Calculated properties

compound, symmetry, system, method, remark, result, measured
Rb₄ThMo₄O₁₆, C2/c, Y dopant on a Th site, DD-RSH-CAM, -, transition level above valence band (+1/0) 2.41 eV; transition level below conduction band (+1/0) 4.84 eV; transition level above valence band (0/-1) 2.66 eV; transition level below conduction band (0/-1) 4.59 eV, -
monoclinic ZrO2, P21/c, C on O's site next to Ca on Zr's site, PBE0, the host may rearrange around C_O–Ca_Zr(+2), transition level above valence band (+4/+2) 3.19 eV, -
rutile (TiO₂), -, H dopant on an O site, r2SCAN with HSE06 band edges, further charges may be stable, transition level above valence band (+1/0) 3.20 eV; transition level below conduction band (+1/0) 0.18 eV, "TiO2 (phase not stated): defect level below the conduction band 20 meV, or 0.02 eV (for H, shallow donor)"
Pr₂MoB₂O₉, P1̄, "Mg dopant on a Pr site, on the 2i (0.13, 0.42, 0.31) site", HSE06, 4f levels left out, transition level above valence band (0/-1) 0.85 eV; transition level below conduction band (0/-1) 3.88 eV, -
cristobalite-type BAsO₄, -, C dopant on an O site, HSE06, further charges may be stable, transition level above valence band (+4/+2) 1.30 eV; transition level below conduction band (+4/+2) 5.56 eV; transition level above valence band (+2/0) 2.55 eV; transition level below conduction band (+2/0) 4.31 eV; transition level above valence band (0/-2) 4.95 eV; transition level below conduction band (0/-2) 1.91 eV, -
alpha-ZrI₂, P2₁/m, "Te dopant on an I site, Wyckoff 2e, x = 0.95, y = 0.25, z = 0.65", HSE06, -, transition level above valence band (0/-1) 0.52 eV; transition level below conduction band (0/-1) 0.13 eV, -
MgCdTe₂, R3m, Li dopant on a Cd site, HSE06, further charges may be stable, transition level above valence band (+1/-1) 0.12 eV; transition level below conduction band (+1/-1) 2.09 eV, -
AgAuO₂, P2₁/c, native Ag interstitial, HSE06, -, transition level above valence band (+1/0) 1.73 eV; transition level below conduction band (+1/0) 0.08 eV, -
polar orthorhombic HfO₂, Pca2₁, native O interstitial, r2SCAN with HSE06 band edges, -, transition level above valence band (+2/+1) 0.73 eV; transition level below conduction band (+2/+1) 5.35 eV; transition level above valence band (+1/0) 0.78 eV; transition level below conduction band (+1/0) 5.31 eV; transition level above valence band (0/-2) 2.21 eV; transition level below conduction band (0/-2) 3.88 eV, -
alpha-Li₅AlO₄, -, "F dopant on an O site, on the 8c site with fractional coordinates (0.23, 0.24, 0.75)", HSE06, further charges may be stable, transition level above valence band (+1/-1) 5.64 eV; transition level below conduction band (+1/-1) 0.99 eV, -
MgScGaO₄, Imma, Li dopant on a Mg site, HSE06, further charges may be stable, transition level above valence band (0/-1) 0.87 eV; transition level below conduction band (0/-1) 3.90 eV, -
K₄ZnAs₂, R3̄m, Zn vacancy, r2SCAN+rVV10 with HSE06 band edges, -, transition level above valence band (+1/0) 0.79 eV; transition level below conduction band (+1/0) 0.64 eV, -
K₂HfH₆, P6̄2m, Co dopant on a Hf site, r2SCAN with HSE06 band edges, further charges may be stable, transition level above valence band (0/-1) 2.98 eV; transition level below conduction band (0/-1) 1.90 eV; transition level above valence band (-1/-2) 4.72 eV; transition level below conduction band (-1/-2) 0.16 eV, -
HfSnS₃, Pnma, Nb dopant on a Hf site, r2SCAN+rVV10 with HSE06 band edges, -, transition level above valence band (+1/0) 0.84 eV; transition level below conduction band (+1/0) 0.83 eV; transition level above valence band (0/-1) 1.15 eV; transition level below conduction band (0/-1) 0.52 eV; transition level above valence band (-1/-2) 1.53 eV; transition level below conduction band (-1/-2) 0.14 eV, -
Sc₂TeO₆, P4₂/mnm, "O vacancy, Wyck. 4f, x/a = 0.29, y/b = 0.29, z/c = 0", DD-RSH-CAM, further charges may be stable, transition level above valence band (+2/+1) 2.88 eV; transition level below conduction band (+2/+1) 3.07 eV; transition level above valence band (+1/0) 2.99 eV; transition level below conduction band (+1/0) 2.96 eV, -
orthorhombic Sb₂S₃, -, "F dopant on a S site, on the 4c site with fractional coordinates (0.38, 0.25, 0.56)", HSE06, further charges may be stable, transition level above valence band (+1/-1) 1.49 eV; transition level below conduction band (+1/-1) 0.35 eV, -